DFT results

rutile titanium dioxide in P42/mnm, No. 136, Co dopant on a Ti site, charge -2, spin 3/2, about D2h symmetry, nucleus: O with 2 Ti at 1.86 to 1.87 Å and 1 Co at 2.08 Å, 2.08 Å from the atom with the most spin, mean of 4 alike
functional: HSE06
isotropic ¹⁷O hyperfine constant A_iso: -12.4 MHz
anisotropic part b of the ¹⁷O hyperfine interaction (A∥ = a_iso + 2b): -2.25 MHz
quadrupolar coupling constant χ of oxygen-17: 1.44 MHz
asymmetry parameter η: 0.81
Voronoi spin population of the atom: 0.034 electrons
N_s↑ − N_s↓ in the atom's PAW sphere: 0.004 electrons